When a Zn atom (bonded to 4 O at 1.95 to 2.05 Å) in indium zinc oxide (amorphous, 1 In per 1 Zn) (quenched, defect-free, sample ID 2) is calculated with LAK on r2SCAN geometries (remark: such values missed their lab check; a learned potential made the glass), the C_Q (e²qQ/h) of ⁶⁷Zn is 27.2 MHz. We ran HSE06 ΔSCF on r2SCAN geometries on a Ga atom (neighbours O at 1.82, 1.85 and 1.87 Å; H at 1.60 Å; nearest metal Zn at 2.88 Å; 1.6 Å from the defect) at an O vacancy holding two H (charge +2; as one H on metal and a hydroxyl; the missing O was bonded to 1 In and 2 Ga; nearest metals Ga at 1.7 Å, In at 2.2 Å, Ga at 2.5 Å, Zn at 3.0 Å and Ga at 3.5 Å) in reduced-density amorphous InGaZnO₄ (ρ = 5.53 g cm⁻³) (remark: not checked against measurements; a learned potential made the glass; without the cell's charged background, about 0.2 eV higher per unit of positive charge) and found that its Ga 2p core-level binding energy shift relative to the Ga average in the defect-free film is 0.09 eV. When Ge on N's site in wurtzite GaN in P63mc (net spin 1 μB at charge +4 and 2 μB at charge +3, in a metastable form at charge +4) is calculated with DFT-HSE06 (remark: it has rearranged away from the named sites; one charge is never the lowest (negative U); the same atoms are lower as another defect; the spin is unsure), the ε(3+/4+) − Ev is 0.29 eV and the Ec − ε(3+/4+) is 2.93 eV. When zinc- and zirconium-codoped wurtzite GaN, with 4.17% and 4.17% of cation sites occupied, respectively (unstressed, one Ga₄₄Zn₂Zr₂N₄₈ SQS, uniform polarity inversion across the flat-layer hexagonal state) is calculated with DFT (LDA) (remark: not checked against measurements), the polarisation switching barrier is 421.5 meV per formula unit, the ΔE between final and initial polarization states, E_final − E_initial, with dopants kept on their original sites is 1.0 meV per formula unit and the half the switched polarization along c is 133.8 μC/cm2. We ran DFT-HSE06 on a Si DB with three Si nearest neighbours near the interface of Si(001)/SiO₂/HfO₂ (0.6 Å into the Si from interface 4, the lower (001) face of Si against SiO2, total charge 0, reaction: Si• + H2 → Si-H + H) (remark: one path at one site in one model; the released atom ends up bonded, not free; an end point may not be fully relaxed; the path dips below its end; this method missed its lab check) and found that its relative energy of the final state (zero: separated neutral dangling bond and H₂ gas molecule) is 0.66 eV. We ran DFT-r2SCAN on oxygen vacancy near the a-HfO₂/a-In₂O₃ interface (5.4 Å into the amorphous HfO2 from interface 1, total charge +1, reaction: H in the O vacancy → the vacancy + H on a nearby anion) (remark: one path at one site in one model; the products have a lower arrangement; only H's modes are counted; not checked against measurements) and found that its ZPE(TS) − ZPE(initial state), H isotope is -0.037 eV, its zero-point correction to the forward migration or reaction barrier for ²H is -0.026 eV, its ΔZPE‡_rev (H) is -0.153 eV, its ΔZPE‡_rev (D) is -0.108 eV, its ΔZPE of reaction for H is 0.117 eV and its ZPE correction to the reaction energy (D) is 0.083 eV. We ran PBE0-D3(BJ) on r2SCAN+rVV10 geometries on the reaction Si-O + HF → Si-F + H-O of one molecule with one Si-O bond in densified a-SiO₂ (attack at the Si of one SiO4 unit, 1.62 Å bond taken as typical, leaving O shared by 2 Si with a bridging angle of 139°) (remark: the same calculation in r2SCAN+rVV10 missed its lab check on reaction energies; the glass is a bond-switching model; the attacked bond doesn't fully break) and found that its net reaction energy E_rxn (reference: molecule in vacuum and empty glass matrix, negative values favorable) is 0.78 eV. We ran PBEsol + Boltzmann transport with a constant mean free path on CsCl-type PdIn (r2SCAN lattice parameters and atomic positions) (remark: not checked against measurements) and found that its transverse orbital magnetoresistance Δρ/ρ at Bλ = 100 T nm (averaged over three axes) is 0.51 %, its transverse orbital magnetoresistance Δρ/ρ at Bλ = 1000 T nm (averaged over three axes) is 17 %, its longitudinal orbital magnetoresistance Δρ/ρ at Bℓ = 100 T nm, averaged over three axes is 0.14 % and its longitudinal orbital magnetoresistance Δρ/ρ at Bℓ = 1000 T nm, averaged over three axes is 5.9 %. We ran RPBE at r2SCAN's lattice on a gallium substitutional on silicon neighboring a native carbon interstitial in 4H-SiC (4H host, defect with charge -1 and Cs point-group symmetry) and found that its d(C–C) at the defect is 1.355 Å. When the reaction SnCl4(g) → SnCl3* + Cl* (dissociative adsorption; SnCl3 goes to the Ge atom and Cl to the Si atom) at the two atoms of one dimer (bare Si and bare Ge) on H/Si(001)-(2×1), H-covered everywhere but the reaction site (A = 2.36 nm² per surface cell) is calculated with r2SCAN+rVV10 (remark: this method missed its lab check on barriers; no saddle was found), the ΔE‡ (from the start of the path) is 0.00 eV. We ran detailed balance with unit sticking on rev-vdW-DF2 on HiPr-amd adsorbed on Ni-terminated δ-Ni2Si(100) (axes b < a < c) (HiPr-amd: N,N'-diisopropylacetamidine) (remark: this method missed its lab check on binding energies) and found that its log10 k_des(200 °C) in s⁻¹ is -0.6, its log10 k_des(300 °C) in s⁻¹ is 2.9 and its log10 k_des(400 °C) in s⁻¹ is 5.4. We ran r2SCAN+rVV10 on a single Mo adatom on Mo(110) with Bi in a quarter of its top layer (remark: the adatom is metastable, as it's lower once it enters or rearranges the surface; the adatom is partly embedded, or the surface buckles under it; the added element's arrangement is assumed) and found that its energy change on exchange with a top-layer atom is -2.771 eV. We ran DFT-r2SCAN on an extra Co atom in amorphous HfO2 (charge +1, mean over cells' lowest sites) (remark: this method missed its lab check; a learned potential made the glass) and found that its shortest interatomic distance from Co is 1.93 Å. We ran rev-vdW-DF2 on Ir(CH2CHCH2) adsorbed on Ir(111) (remark: this method missed its lab check) and found that its energy of formation from Ir(s), CH₄(g) and H₂(g) is 2.88 eV. When an ordered monolayer of the silanetriol C12H12O3Si (O-H* + R-Si(OH)3 → O-Si(OH)2R* + H2O, R = biphenyl-4-yl) on β-Si₃N₄(0001) (6.0 OH/nm², 6.0 NH/nm²) (molecular coverage 2 nm⁻², 1 per periodic cell) is calculated with BEEF-vdW on rev-vdW-DF2 geometries (remark: not checked against measurements; the silanes aren't cross-linked), the ΔE_rxn per molecule (vs uncoated surface + gas, negative if favourable) is -1.16 eV. When an O vacancy near the interface of amorphous Al2O3 on amorphous InGaZn4O7 (3.0 Å into the amorphous Al2O3 from interface 2, at a site bonded to 3 Al) is calculated with DFT-HSE06 (remark: one site in one model; one charge is only metastable; includes a wider rearrangement of the stack; not converged with the cell's size; a lower structure may be missing; this method missed its lab check; includes rebonding), the mass-weighted displacement ΔQ between charge states +2 and 0 is 17.9 amu^½ Å. We ran HSE06 on r2SCAN geometries on a Ga atom (neighbours O at 1.83, 1.85, 1.86 and 1.87 Å; nearest metal Ga at 3.09 Å; 4.55 Å from the defect) at an O vacancy (charge +1; the missing O was bonded to 3 Ga; nearest metals Ga at 1.6 Å, Ga at 1.9 Å, Ga at 2.3 Å, Ga at 3.0 Å and Ga at 3.7 Å) in amorphous Ga₂O₃ (a-Ga₂O₃) (remark: not checked against measurements; a learned potential made the glass; this method's Ga and In couplings were 30 to 70% too small in two measured radicals; the isotropic part lacks core polarization; this form is never the stable one in HSE06) and found that its isotropic component of the ⁶⁹Ga hyperfine coupling tensor is 43.0 MHz, its principal value of A(⁶⁹Ga) with the smallest magnitude is 40.3 MHz, its principal value of A(⁶⁹Ga) with the second-largest magnitude is 40.7 MHz and its principal ⁶⁹Ga hyperfine coupling constant of largest magnitude is 47.8 MHz. When the reactant complex of the gas-phase reaction HfCpCl3 + Si(NH2)4 → Hf(NH2)CpCl2 + SiCl(NH2)3 (singlet; second reactant: a molecular model of an amino group; surface modeled: silicon nitride) is calculated with ωB97X-D3(BJ), the entropy change from the isolated reactants at 298 K and 1 bar is -204.5 J/(mol K), the additional inter-reactant Hf–N bond distance is 2.37 Å, the Mayer bond order of the extra hafnium–nitrogen bond connecting the two reactant fragments is 0.43 and the overall charge on the first reactant's atoms by Hirshfeld (stockholder) partitioning is -0.35 e. When an ordered monolayer of the phosphonic acid C12H27O3P (R-PO(OH)2 → RPO3H* + ½ H2, R = dodecyl) on pristine (100) facet of Cu (molecular coverage 5.26 nm⁻², 2 per periodic cell) is calculated with optB88-vdW on rev-vdW-DF2 geometries (remark: not checked against measurements; a proton has passed between the heads, so the equation gives their average form), the ΔE_rxn per molecule (vs uncoated surface + gas, negative if favourable) is -3.20 eV. We ran ωB97X-D3(BJ) on the initial complex formed between WOF₄ and SiCl₂ in the gas phase en route to the insertion product WO(SiCl₂F)F₃ (spin-zero state) and found that its W–F separation for the bond that undergoes scission in the reaction is 2.00 Å, its MBO(W–F) for the bond broken during the reaction is 0.55, its W–Si distance (bond formed in the reaction) is 3.37 Å, its Mayer bond index of the W-Si bond that the reaction creates is 0.00, its Si–F distance (bond formed in the reaction) is 1.96 Å and its Mayer bond index of the Si-F bond that the reaction creates is 0.43. We ran scalar-relativistic Hartree-Fock on an isolated pair of neutral Br and Os atoms (lowest electronic state found, head-on collision, by centre-of-mass energy) (remark: not checked against measurements) and found that its closest-approach distance at 300 eV is 0.930 Å, its closest-approach distance at 1000 eV is 0.686 Å and its closest-approach distance at 3000 eV is 0.507 Å. We ran ωB97M-V/SMD//B3LYP-D4 on Sn(OH)₂F-OSn(OH)₃ (SnO₂ cluster model) + F⁻ at TS1 of aqueous Sn-O bond cleavage (3 further explicit waters, etchant at 1 mol/L, a path on which the metal first binds the new group; at this point: Sn-F forms) and found that its Sn-O Wiberg bond order (bond to the leaving group) is 0.41, its partial charge on the central Sn from IAO population analysis is 2.01 e, its net atomic charge of the leaving O from IAO population analysis is -0.86 e and its Wiberg index for the partially formed Sn-F bond is 0.06. When a Zn atom (neighbours O at 1.97, 2.00, 2.03 and 2.08 Å; nearest metal Ga at 3.02 Å; 4.73 Å from the defect) at an O vacancy (charge +1; the missing O was bonded to 1 Ga and 3 Zn; nearest metals Zn at 1.7 Å, Zn at 1.9 Å, Zn at 2.2 Å, Zn at 2.9 Å and Ga at 2.9 Å) in amorphous oxide with a metal composition of In:Ga:Zn = 1:3:6 is calculated with HSE06 on r2SCAN geometries (remark: not checked against measurements; a learned potential made the glass; the isotropic part lacks core polarization; this form is never the stable one in HSE06), the zinc-67 isotropic hyperfine constant is 8.7 MHz, the ⁶⁷Zn HFC tensor principal value of least magnitude is 8.4 MHz, the principal ⁶⁷Zn HFCC (middle in magnitude) is 8.4 MHz and the ⁶⁷Zn hyperfine coupling Azz (largest-magnitude principal value) is 9.2 MHz. We ran r2SCAN-D4//ωB97X-D3(BJ) on the Ge⁻ + S channel of DEA to gaseous GeS (remark: not checked against measurements) and found that its thermochemical threshold Eth(0 K) is 4.26 eV.